DFT results

Calculations on cubic perovskite MoBaO₃ in No. 221 ([001] axis strained uniaxially by -1%) with HSE12s yield a lowest optical phonon frequency at Γ (imaginary shown as negative) of 147.9 cm-1.
With PET-OMat-S (machine-learned potential), we obtain for VB3 in R-3m a lowest optical phonon frequency at Γ (imaginary shown as negative) of 328.9 cm-1.
Calculations on Al₆CuPdBa₂ in No. 166 with HISS yield a theoretical energy gap of 0.00 eV.
Calculations on FeCo2PdN in P4/mmm (+3.38% shear strain between [110] and [001]) with DFT-PBEsol (remark: without LO-TO splitting) yield a highest phonon wavenumber at q = 0 (without LO–TO splitting) of 618 cm-1.
Calculations on BeHgZnTe3 in Imm2 with PET-OMat-S (machine-learned potential) yield a bulk elastic modulus of 43 GPa.
Calculations on L12 CrPd3 in Pm-3m with SevenNet-l3i5 (machine-learned potential) (remark: not the ground state) yield a V/N of 15.0 Å^3/atom.
Calculations on InAgAu in No. 216 with DFT-HSE06 yield a theoretical energy gap of 0.00 eV.
With MACE-MPA-0+D3(BJ) (machine-learned potential), we obtain for ordered In₀.₅Ga₀.₅As₀.₅Sb₀.₅ in No. 25 ([100] axis strained uniaxially by -1.5%) a V/N of 28.4 Å^3/atom.